Relaxed structures from a DFT study of these cases:
- bis(ethylcyclopentadienyl)ruthenium adsorbed on a full inhibitor layer of butylphosphonic acid (bound by BuPO3H2 → PC4H10O3* + H*; 2.8 per nm²) on wurtzite CoO(0001) with 5.7 bridging OH per nm² (a model of cobalt's native oxide)
- the reaction [C4H9O3P]H* + Ru(EtCp)2 → [C4H9O3P]Ru(EtCp)* + EtCpH (Ru(EtCp)2 = bis(ethylcyclopentadienyl)ruthenium) at a full inhibitor layer of butylphosphonic acid (bound by BuPO3H2 → PC4H10O3* + H*; 2.8 per nm²) on wurtzite CoO(0001) with 5.7 bridging OH per nm² (a model of cobalt's native oxide)
- the reaction O-H* + Ru(EtCp)2 → O-Ru(EtCp)* + EtCpH (Ru(EtCp)2 = bis(ethylcyclopentadienyl)ruthenium) at a full inhibitor layer of butylphosphonic acid (bound by BuPO3H2 → PC4H10O3* + H*; 2.8 per nm²) on wurtzite CoO(0001) with 5.7 bridging OH per nm² (a model of cobalt's native oxide)
- bis(ethylcyclopentadienyl)ruthenium adsorbed on a full inhibitor layer of butylphosphonic acid (bound by BuPO3H2 → PC4H10O3* + H*; 2.8 per nm²), less one molecule per cell, on wurtzite CoO(0001) with 5.7 bridging OH per nm² (a model of cobalt's native oxide)
- the reaction Ru(EtCp)2 → C14H17Ru* + H* (by C-H scission, and then H2O leaves to the gas; Ru(EtCp)2 = bis(ethylcyclopentadienyl)ruthenium) at a full inhibitor layer of butylphosphonic acid (bound by BuPO3H2 → PC4H10O3* + H*; 2.8 per nm²), less one molecule per cell, on wurtzite CoO(0001) with 5.7 bridging OH per nm² (a model of cobalt's native oxide)
- the reaction O-H* + Ru(EtCp)2 → O-Ru(EtCp)* + EtCpH (Ru(EtCp)2 = bis(ethylcyclopentadienyl)ruthenium) at a full inhibitor layer of butylphosphonic acid (bound by BuPO3H2 → PC4H10O3* + H*; 2.8 per nm²), less one molecule per cell, on wurtzite CoO(0001) with 5.7 bridging OH per nm² (a model of cobalt's native oxide)
- the reaction [C4H9O3P]* + Ru(EtCp)2 → EtCp* + [C4H9O3P]Ru(EtCp)* (Ru(EtCp)2 = bis(ethylcyclopentadienyl)ruthenium) at a full inhibitor layer of butylphosphonic acid (bound by BuPO3H2 → PC4H10O3* + H*; 2.8 per nm²), less one molecule per cell, on wurtzite CoO(0001) with 5.7 bridging OH per nm² (a model of cobalt's native oxide)

They can include metastable forms and reference structures, such as a clean host or a free molecule. Learned potentials proposed many of the starting structures, and made any amorphous part.

A slab (C12Co48H49O65P3), relaxed in r2SCAN+rVV10 with the first 40 atoms held:
177
Lattice="12.7368 0 0 -6.3684 11.0304 0 0 0 27.5" pbc="T T F"
H 1.754 0.906 6
H 8.122 0.905 6.001
H 0.161 3.662 6
H 6.529 3.664 6.001
H -1.429 6.42 6.001
H 4.937 6.42 6
H -3.023 9.176 6.001
H 3.343 9.177 6.001
O 1.616 0.841 6.953
O 7.983 0.842 6.953
O 4.662 0.851 7.036
O 11.029 0.853 7.035
O 0.023 3.599 6.952
O 3.07 3.609 7.035
O 6.391 3.6 6.953
O 9.437 3.61 7.036
O -1.568 6.356 6.953
O 1.477 6.366 7.035
O 4.799 6.357 6.953
O 7.845 6.368 7.035
O -3.161 9.113 6.953
O -0.115 9.124 7.035
O 3.206 9.114 6.953
O 6.253 9.125 7.036
Co -0.131 1.685 7.573
Co 6.237 1.686 7.574
Co -1.722 4.443 7.574
Co 4.645 4.444 7.574
Co -3.314 7.199 7.574
Co 3.053 7.201 7.574
Co -4.906 9.958 7.574
Co 1.461 9.959 7.574
Co 3.227 1.888 7.74
Co 9.595 1.89 7.74
Co 1.635 4.645 7.739
Co 8.002 4.647 7.74
Co 0.044 7.403 7.741
Co 6.411 7.405 7.739
Co -1.549 10.16 7.74
Co 4.818 10.162 7.739
O -0.03 1.849 9.534
O 6.338 1.85 9.535
O -1.632 4.594 9.547
O -3.228 7.319 9.544
O 3.171 7.364 9.51
O -4.82 10.12 9.545
O 1.513 10.11 9.547
O 4.721 4.557 9.554
O 3.12 1.846 9.679
O 9.49 1.822 9.669
O 1.52 4.56 9.676
O 7.893 4.565 9.686
O -0.095 7.346 9.656
O 6.31 7.339 9.671
O -1.643 10.071 9.679
O 4.736 10.093 9.666
Co 4.746 0.922 10.215
Co 11.122 0.931 10.244
Co 4.707 6.391 10.23
Co 1.548 6.455 10.175
Co -3.267 9.147 10.225
Co 3.104 9.184 10.2
Co 1.514 0.914 10.267
Co 7.883 0.903 10.259
Co 6.287 3.65 10.301
Co -0.091 3.652 10.299
Co 3.13 3.692 10.34
Co 9.53 3.679 10.286
Co -1.66 6.404 10.307
Co 7.917 6.428 10.285
Co -0.037 9.166 10.344
Co 6.341 9.19 10.287
O 4.721 0.911 12.15
O 1.562 6.525 12.073
O 1.585 0.909 12.235
O 7.96 0.912 12.225
O 11.103 0.911 12.169
O 9.509 3.676 12.233
O 4.732 6.333 12.174
O 7.838 6.436 12.229
O -3.252 9.097 12.195
O 3.153 9.182 12.151
O 6.303 9.175 12.243
O -0.059 3.595 12.269
O 6.319 3.599 12.284
O 3.043 3.717 12.311
O -1.578 6.404 12.252
O -0.077 9.124 12.293
Co 3.173 7.338 12.704
Co -3.229 7.262 12.819
Co -4.814 10.075 12.776
Co -1.684 10.093 12.776
Co 1.54 10.07 12.752
Co -0.036 1.778 12.905
Co 6.339 1.758 12.868
Co 3.159 1.862 12.88
Co 9.544 1.855 12.905
Co 4.712 4.525 12.908
Co -1.619 4.585 12.94
Co 7.91 4.592 12.868
Co 1.458 4.714 12.858
Co 6.264 7.34 12.932
Co 4.718 10.107 12.854
Co 0.049 7.263 13.151
O 0.788 5.724 14.363
O 3.013 7.432 14.708
O -2.028 10.446 14.737
O -0.237 1.184 14.789
O 6.17 1.172 14.784
O 9.991 1.755 14.815
O 3.712 1.87 14.773
O 8.268 4.795 14.796
O -3.252 7.014 14.784
O 5.648 7.322 14.759
O -4.798 10.177 14.806
O 1.668 10.165 14.765
O 4.378 10.375 14.781
O -1.919 4.857 14.873
O 4.87 4.873 14.855
H 0.118 5.343 14.947
O -0.812 7.998 14.896
H 5.29 5.777 14.981
H 2.461 6.696 15.031
H 3.959 7.369 15.012
H -1.726 7.622 14.995
H -0.947 8.958 14.997
H 2.638 10.201 14.959
H -3.853 10.307 15.036
H -5.31 10.993 15.022
H 1.259 11.014 15.023
P 4.724 0.831 15.245
P 11.082 0.781 15.268
P 9.518 5.548 15.293
H 5.38 4.242 15.435
H 6.177 7.853 15.362
H 6.597 2.578 15.855
H 7.28 3.945 15.875
O 6.56 3.438 16.314
C 4.74 0.75 17.039
C 11.126 0.699 17.06
C 9.44 5.652 17.081
H 3.027 10.428 17.116
H 0.157 10.552 17.064
H 11.943 0.009 17.297
H 8.457 6.075 17.318
H -1.332 9.659 17.267
H 3.701 0.695 17.377
H 5.146 1.696 17.409
H 11.413 1.681 17.443
H 8.991 3.566 17.425
H -2.552 6.394 17.388
H 9.089 1.044 17.65
C -0.823 10.585 17.553
C 9.815 0.227 17.697
H -2.059 3.993 17.655
C 9.654 4.339 17.827
H 3.661 8.654 18.713
H 5.262 9.384 18.758
H 1.013 9.166 19.022
C -0.614 10.599 19.062
C 3.631 10.779 19.138
C 4.274 9.4 19.224
H 6.353 0.446 19.333
C 9.397 4.502 19.321
H -0.561 8.453 19.352
H 8.366 4.842 19.466
C 0.067 9.326 19.546
H -1.579 10.72 19.565
H 2.656 10.751 19.634
H 10.601 0.476 19.691
H 8.97 2.422 19.739
H -2.695 5.296 19.714
H 10.657 2.871 19.989
C 9.626 3.217 20.101
H 4.397 9.082 20.26
H 0.277 9.359 20.616
H 9.434 3.35 21.167

A slab (C12Co48H49O65P3), relaxed in r2SCAN+rVV10 with the first 40 atoms held:
177
Lattice="12.7368 0 0 -6.3684 11.0304 0 0 0 27.5" pbc="T T F"
H 1.754 0.906 6
H 8.122 0.905 6.001
H 0.161 3.662 6
H 6.529 3.664 6.001
H -1.429 6.42 6.001
H 4.937 6.42 6
H -3.023 9.176 6.001
H 3.343 9.177 6.001
O 1.616 0.841 6.953
O 7.983 0.842 6.953
O 4.662 0.851 7.036
O 11.029 0.853 7.035
O 0.023 3.599 6.952
O 3.07 3.609 7.035
O 6.391 3.6 6.953
O 9.437 3.61 7.036
O -1.568 6.356 6.953
O 1.477 6.366 7.035
O 4.799 6.357 6.953
O 7.845 6.368 7.035
O -3.161 9.113 6.953
O -0.115 9.124 7.035
O 3.206 9.114 6.953
O 6.253 9.125 7.036
Co -0.131 1.685 7.573
Co 6.237 1.686 7.574
Co -1.722 4.443 7.574
Co 4.645 4.444 7.574
Co -3.314 7.199 7.574
Co 3.053 7.201 7.574
Co -4.906 9.958 7.574
Co 1.461 9.959 7.574
Co 3.227 1.888 7.74
Co 9.595 1.89 7.74
Co 1.635 4.645 7.739
Co 8.002 4.647 7.74
Co 0.044 7.403 7.741
Co 6.411 7.405 7.739
Co -1.549 10.16 7.74
Co 4.818 10.162 7.739
O -0.03 1.85 9.533
O 6.338 1.851 9.535
O -1.634 4.593 9.548
O -3.229 7.32 9.543
O 3.171 7.366 9.511
O -4.82 10.119 9.544
O 1.51 10.111 9.546
O 4.721 4.558 9.554
O 3.123 1.846 9.679
O 9.489 1.823 9.668
O 1.518 4.561 9.676
O 7.892 4.565 9.686
O -0.093 7.344 9.656
O 6.311 7.339 9.671
O -1.644 10.069 9.679
O 4.736 10.093 9.666
Co 4.748 0.92 10.215
Co 11.121 0.933 10.243
Co 4.708 6.393 10.231
Co 1.55 6.455 10.178
Co -3.267 9.146 10.226
Co 3.102 9.187 10.198
Co 1.515 0.913 10.262
Co 7.883 0.904 10.26
Co -0.093 3.652 10.299
Co 3.129 3.693 10.337
Co 6.286 3.65 10.302
Co 9.527 3.679 10.291
Co -1.661 6.404 10.306
Co 7.918 6.428 10.287
Co -0.038 9.164 10.345
Co 6.342 9.191 10.287
O 4.726 0.908 12.149
O 1.562 6.521 12.077
O 3.145 9.182 12.149
O 1.586 0.906 12.228
O 7.963 0.915 12.227
O 11.101 0.914 12.167
O 9.499 3.676 12.237
O 4.734 6.337 12.176
O 7.836 6.435 12.232
O -3.249 9.095 12.197
O 6.299 9.177 12.243
O -0.061 3.592 12.269
O 6.32 3.603 12.286
O 3.043 3.717 12.309
O -1.577 6.405 12.251
O -0.078 9.12 12.294
Co 3.17 7.337 12.702
Co -3.228 7.261 12.823
Co -4.813 10.074 12.774
Co -1.681 10.092 12.78
Co 1.535 10.073 12.753
Co 4.711 10.107 12.849
Co -0.034 1.776 12.904
Co 6.341 1.762 12.868
Co 3.159 1.859 12.868
Co 9.546 1.855 12.91
Co 4.712 4.528 12.906
Co -1.624 4.584 12.935
Co 7.907 4.596 12.883
Co 1.458 4.708 12.862
Co 6.266 7.344 12.933
Co 0.046 7.258 13.157
O 0.768 5.718 14.355
O 3.062 7.455 14.713
O -2.002 10.439 14.748
O -0.221 1.162 14.783
O 6.167 1.194 14.788
O 10.015 1.763 14.815
O 3.695 1.852 14.762
O 8.256 4.797 14.818
O -3.259 7.012 14.783
O 5.668 7.319 14.768
O -4.787 10.163 14.804
O 1.652 10.158 14.765
O 4.367 10.375 14.774
O -1.931 4.851 14.866
O 4.861 4.874 14.855
H 0.105 5.337 14.947
O -0.815 8.002 14.903
H 5.29 5.773 14.982
H 4.023 7.403 14.991
H -1.723 7.616 15.004
H -0.969 8.961 14.987
H 2.622 10.199 14.959
H -3.845 10.293 15.039
H -5.301 10.978 15.021
H 1.235 11 15.036
H 2.539 6.713 15.064
P 4.725 0.835 15.245
P 11.093 0.774 15.265
P 9.513 5.548 15.298
H 5.365 4.242 15.44
H 6.211 7.836 15.371
H 6.571 2.586 15.88
H 7.255 3.951 15.901
O 6.528 3.448 16.333
C 4.713 0.78 17.037
C 11.138 0.684 17.057
C -3.261 5.667 17.087
H -0.578 9.933 17.12
H 2.914 10.595 17.062
H 3.717 0.427 17.321
H 8.529 6.152 17.35
H 5.533 10.965 17.288
H 6.783 0.327 17.382
H 11.497 1.642 17.442
H 4.811 1.805 17.407
H -2.464 6.366 17.364
H 8.872 3.638 17.506
H -2.131 3.905 17.582
C -0.558 10.912 17.613
C 9.791 0.309 17.684
H 9.155 1.199 17.692
C 9.637 4.348 17.837
H 3.426 8.663 18.521
H 5.078 9.255 18.66
H -1.96 8.965 19.03
C 4.079 9.324 19.098
C -0.673 10.707 19.123
C 3.55 10.755 19.092
C 9.528 4.543 19.345
H -2.832 10.473 19.305
C -1.916 9.93 19.54
H 0.216 10.17 19.464
H 5.71 0.652 19.622
H 8.55 4.983 19.577
H 2.565 10.773 19.569
H 10.562 0.368 19.701
H -2.46 5.275 19.67
H 8.964 2.502 19.81
H 10.696 2.815 19.937
C 9.706 3.244 20.117
H 4.143 8.929 20.114
H -1.919 9.74 20.614
H 9.601 3.395 21.193

A slab (C26Co48H67O65P3Ru), relaxed in r2SCAN+rVV10 with the first 40 atoms held:
210
Lattice="12.7368 0 0 -6.3684 11.0304 0 0 0 30" pbc="T T F"
H 1.754 0.906 6
H 8.122 0.905 6.001
H 0.161 3.662 6
H 6.529 3.664 6.001
H -1.429 6.42 6.001
H 4.937 6.42 6
H -3.023 9.176 6.001
H 3.343 9.177 6.001
O 1.616 0.841 6.953
O 7.983 0.842 6.953
O 4.662 0.851 7.036
O 11.029 0.853 7.035
O 0.023 3.599 6.952
O 3.07 3.609 7.035
O 6.391 3.6 6.953
O 9.437 3.61 7.036
O -1.568 6.356 6.953
O 1.477 6.366 7.035
O 4.799 6.357 6.953
O 7.845 6.368 7.035
O -3.161 9.113 6.953
O -0.115 9.124 7.035
O 3.206 9.114 6.953
O 6.253 9.125 7.036
Co -0.131 1.685 7.573
Co 6.237 1.686 7.574
Co -1.722 4.443 7.574
Co 4.645 4.444 7.575
Co -3.314 7.199 7.574
Co 3.053 7.201 7.575
Co -4.906 9.958 7.574
Co 1.461 9.959 7.574
Co 3.227 1.888 7.74
Co 9.595 1.89 7.74
Co 1.635 4.645 7.739
Co 8.002 4.647 7.74
Co 0.044 7.403 7.741
Co 6.411 7.405 7.74
Co -1.549 10.16 7.74
Co 4.818 10.162 7.739
O 6.36 1.832 9.523
O -0.031 1.894 9.545
O 4.735 4.523 9.536
O -3.222 7.33 9.535
O 3.117 7.334 9.522
O 1.573 10.07 9.548
O -4.835 10.156 9.536
O -1.604 4.587 9.553
O 9.514 1.833 9.67
O 3.108 1.854 9.676
O 1.52 4.597 9.696
O 7.9 4.57 9.678
O -0.05 7.319 9.668
O 6.285 7.35 9.66
O -1.648 10.075 9.67
O 4.673 10.079 9.672
Co 4.743 0.936 10.176
Co 7.912 0.873 10.205
Co 11.145 0.921 10.227
Co 4.669 6.374 10.185
Co 7.904 6.44 10.239
Co -3.288 9.165 10.19
Co 6.318 9.216 10.242
Co 1.498 0.942 10.28
Co 6.303 3.633 10.28
Co 3.122 3.709 10.338
Co 9.541 3.698 10.271
Co -1.643 6.409 10.28
Co 3.113 9.097 10.323
Co -0.024 9.161 10.275
Co -0.06 3.685 10.377
Co 1.558 6.449 10.367
O 4.73 0.95 12.111
O 4.718 6.21 12.081
O 7.991 0.836 12.167
O 11.147 0.898 12.16
O 9.487 3.705 12.22
O -1.602 6.423 12.227
O 7.821 6.449 12.185
O -3.287 9.147 12.154
O -0.093 9.187 12.221
O 6.299 9.215 12.193
O 1.561 0.954 12.255
O 6.402 3.531 12.256
O 3.029 3.719 12.297
O 1.572 6.583 12.261
O 3.2 8.974 12.295
O -0.024 3.674 12.373
Co -3.251 7.303 12.725
Co 6.203 7.338 12.737
Co 1.603 9.984 12.682
Co -1.705 10.134 12.689
Co 6.391 1.697 12.822
Co 9.543 1.847 12.771
Co 3.164 1.882 12.84
Co 4.761 4.432 12.792
Co -4.843 10.116 12.769
Co 4.685 10.089 12.837
Co -1.652 4.616 12.938
Co 7.905 4.626 12.871
Co -0.047 1.834 12.953
Co -0.017 7.395 13.107
Co 1.52 4.741 13.158
Co 3.249 7.128 13.159
O 5.075 7.492 14.294
O 2.777 5.598 14.535
O 0.291 5.849 14.455
O -2.127 10.519 14.641
O 9.993 1.88 14.669
O 3.795 1.975 14.732
O 5.258 4.831 14.746
O -3.289 7.16 14.691
O 1.641 10.201 14.686
O 6.186 1.117 14.763
O 8.099 5.022 14.824
H 3.569 5.125 14.837
H -0.573 5.54 14.787
H 5.177 8.275 14.847
O -4.889 10.223 14.799
O 4.332 10.469 14.784
O -0.281 1.257 14.886
O -2.128 4.903 14.889
H 5.455 5.791 14.851
H -1.791 7.773 14.925
O -0.891 8.188 14.852
H -1.098 9.14 14.912
H 2.588 10.349 14.917
H 1.112 10.994 14.92
H -3.95 10.359 15.036
H -5.415 11.027 15.031
P 4.717 0.85 15.196
H 1.721 7.915 15.186
P 10.999 0.889 15.255
P 9.381 5.733 15.278
H 5.816 4.269 15.357
H 6.728 2.455 15.774
H 1.88 2.671 15.815
H 7.514 3.788 15.844
H -0.641 3.527 16.152
C 2.021 7.618 16.182
O 6.779 3.295 16.271
Ru 1.437 5.514 16.297
H 3.729 8.921 16.324
H 4.155 7.24 16.431
H 8.624 1.133 16.546
C 1.533 3.349 16.582
C 3.383 7.956 16.723
C 0.202 3.779 16.778
H 4.285 3.425 16.858
C 4.645 0.722 16.986
C 10.704 0.927 17.038
C -3.371 6.039 17.051
H -1.842 9.595 17.089
H 3.605 0.951 17.247
H -2.453 6.614 17.233
H 8.535 6.733 17.223
H 0.058 7.73 17.17
C 9.214 0.658 17.333
C 1.124 7.57 17.255
H 2.644 10.613 17.289
H 5.252 1.527 17.404
H 10.984 1.926 17.388
H 11.365 0.214 17.539
C 2.384 4.022 17.546
H -0.253 10.234 17.474
C -1.327 10.414 17.602
H 4.585 5.747 17.747
H 5.745 9.09 17.738
C 3.825 3.737 17.795
H 10.067 4.135 17.787
H 8.329 4.345 17.898
C 0.187 4.725 17.852
C 9.283 4.866 18.019
H 6 7.379 18.057
C 3.193 8.021 18.206
C 1.537 4.843 18.335
H -0.679 5.227 18.253
C 4.62 4.877 18.401
H 3.877 2.872 18.468
H 5.664 4.583 18.529
C 1.89 7.811 18.488
C 5.71 8.326 18.517
H 7.622 1.121 18.68
C 8.714 1.218 18.661
H 8.917 2.289 18.678
C -1.7 10.385 19.082
H 1.865 5.461 19.154
H -1.782 8.228 19.21
C 4.328 8.243 19.164
H -2.776 10.569 19.171
H 6.465 8.577 19.264
H 4.226 5.175 19.374
C 9.428 5.353 19.459
H 1.47 7.777 19.486
H 5.163 0.186 19.6
H -2.369 5.911 19.551
H 8.63 6.077 19.665
H 4.149 9.17 19.717
H -0.264 8.927 19.775
C -1.345 9.069 19.756
C 9.295 0.556 19.9
H 10.388 0.579 19.894
H 4.332 7.452 19.922
H 2.609 10.544 19.961
H 10.199 3.521 20.327
H 8.453 3.705 20.485
C 9.401 4.247 20.503
H 8.963 1.061 20.81
H -1.713 9.027 20.783
H 9.536 4.655 21.506

A slab (C19Co48H57O65P3Ru), relaxed in r2SCAN+rVV10 with the first 40 atoms held:
193
Lattice="12.7368 0 0 -6.3684 11.0304 0 0 0 30" pbc="T T F"
H 1.754 0.906 6
H 8.122 0.905 6.001
H 0.161 3.662 6
H 6.529 3.664 6.001
H -1.429 6.42 6.001
H 4.937 6.42 6
H -3.023 9.176 6.001
H 3.343 9.177 6.001
O 1.616 0.841 6.953
O 7.983 0.842 6.953
O 4.662 0.851 7.036
O 11.029 0.853 7.035
O 0.023 3.599 6.952
O 3.07 3.609 7.035
O 6.391 3.6 6.953
O 9.437 3.61 7.036
O -1.568 6.356 6.953
O 1.477 6.366 7.035
O 4.799 6.357 6.953
O 7.845 6.368 7.035
O -3.161 9.113 6.953
O -0.115 9.124 7.035
O 3.206 9.114 6.953
O 6.253 9.125 7.036
Co -0.131 1.685 7.573
Co 6.237 1.686 7.574
Co -1.722 4.443 7.574
Co 4.645 4.444 7.575
Co -3.314 7.199 7.574
Co 3.053 7.201 7.575
Co -4.906 9.958 7.574
Co 1.461 9.959 7.574
Co 3.227 1.888 7.74
Co 9.595 1.89 7.74
Co 1.635 4.645 7.739
Co 8.002 4.647 7.74
Co 0.044 7.403 7.741
Co 6.411 7.405 7.74
Co -1.549 10.16 7.74
Co 4.818 10.162 7.739
O -0.032 1.845 9.535
O 6.347 1.844 9.533
O -1.63 4.591 9.543
O -3.228 7.328 9.538
O 3.171 7.353 9.516
O -4.828 10.131 9.544
O 1.545 10.097 9.547
O 4.726 4.563 9.556
O 9.501 1.816 9.668
O 3.117 1.856 9.68
O 1.525 4.568 9.682
O 7.892 4.565 9.68
O -0.078 7.344 9.658
O 6.301 7.337 9.67
O -1.654 10.079 9.674
O 4.716 10.082 9.669
Co 4.745 0.932 10.207
Co 7.894 0.892 10.249
Co 1.562 6.458 10.213
Co -3.277 9.154 10.218
Co 1.515 0.919 10.275
Co 11.127 0.917 10.251
Co -0.085 3.65 10.289
Co 6.287 3.647 10.298
Co 3.139 3.701 10.344
Co 9.525 3.676 10.27
Co -1.657 6.408 10.28
Co 4.699 6.393 10.265
Co 7.913 6.43 10.271
Co -0.034 9.179 10.302
Co 3.112 9.15 10.256
Co 6.333 9.191 10.278
O 4.713 0.929 12.142
O 1.563 6.543 12.113
O 1.591 0.93 12.246
O 7.971 0.876 12.215
O 11.111 0.894 12.178
O 9.476 3.655 12.216
O 4.729 6.34 12.2
O -1.573 6.394 12.224
O 7.848 6.431 12.212
O -3.265 9.106 12.187
O 3.165 9.094 12.213
O 6.302 9.187 12.232
O -0.061 3.593 12.261
O 6.334 3.575 12.273
O 3.058 3.74 12.323
O -0.093 9.173 12.25
Co 1.564 10.034 12.744
Co 6.354 1.737 12.847
Co 1.467 4.72 12.84
Co -3.224 7.264 12.784
Co -4.824 10.09 12.774
Co -1.705 10.114 12.76
Co -0.038 1.782 12.918
Co 9.54 1.835 12.888
Co 3.165 1.884 12.887
Co 4.739 4.532 12.922
Co -1.654 4.564 12.868
Co 7.899 4.596 12.874
Co 3.171 7.277 12.927
Co 6.278 7.349 12.92
Co 4.708 10.085 12.868
Co 0.02 7.343 13.067
O 0.576 5.685 14.307
H -0.23 5.304 14.711
O -3.162 7.039 14.746
O -2.047 10.433 14.731
O 6.195 1.1 14.752
O -0.242 1.219 14.815
O 9.986 1.791 14.799
O 3.756 1.872 14.775
O -1.896 4.835 14.838
O 5.204 4.822 14.814
O 8.309 4.848 14.794
O 3.005 6.964 14.823
O 5.79 7.314 14.764
O 1.7 10.103 14.76
O -4.81 10.183 14.806
O 4.374 10.408 14.795
O -0.727 8.031 14.875
H 5.532 5.767 14.969
H -1.643 7.655 14.968
H -0.87 8.989 14.978
H 2.671 10.185 14.952
H -3.864 10.31 15.035
H 1.256 10.935 15.017
H -5.321 10.995 15.033
P 4.747 0.806 15.236
H 3.878 7.201 15.181
P 11.069 0.818 15.276
P -3.166 5.582 15.271
H 6.367 7.833 15.334
H 5.749 4.197 15.351
H 6.816 2.408 15.813
H 7.56 3.758 15.85
Ru 1.87 5.686 15.976
O 6.851 3.25 16.302
H 2.688 3.046 16.514
H 0.051 3.599 16.582
C 4.775 0.731 17.03
C 2.233 3.896 17.005
C 11.073 0.761 17.07
C 0.831 4.184 17.05
C -3.201 5.742 17.058
H 0.192 10.536 17.102
H 2.844 10.683 17.088
H 4.957 6.827 17.187
H -1.303 9.633 17.205
H 4.925 4.278 17.291
H 8.566 6.19 17.304
H -2.444 6.496 17.302
H 5.439 11.025 17.337
H 3.736 0.695 17.375
H 5.202 1.669 17.397
H 11.45 1.715 17.451
C -0.811 10.551 17.544
H 9.066 1.33 17.588
H 8.99 3.738 17.643
H -2.015 4.023 17.563
C 9.7 0.443 17.671
C 2.957 4.944 17.684
C 0.677 5.457 17.679
H -0.252 5.987 17.829
C 9.771 4.472 17.866
C 4.41 4.902 18.02
C 1.992 5.922 18.067
C 5.084 6.263 18.114
H 6.155 6.147 18.297
H 2.2 6.853 18.575
H 3.386 8.892 18.62
H 4.672 6.86 18.929
H 5.001 9.518 18.906
H 4.517 4.382 18.983
H 0.992 9.133 19.054
C -0.678 10.514 19.061
C 3.411 10.997 19.121
C 3.964 9.583 19.24
H -0.575 8.359 19.265
H 6.249 0.365 19.396
C 9.793 4.759 19.362
C 0.014 9.241 19.53
H -1.671 10.589 19.517
H 8.777 -0.001 19.558
H -2.17 5.507 19.573
H 10.392 0.659 19.706
H 8.839 5.214 19.655
H -1.732 3.058 19.923
H 9.267 2.764 20.015
C 10.046 3.51 20.19
H 3.93 9.223 20.271
H 0.163 9.232 20.611
H 10.067 3.728 21.259
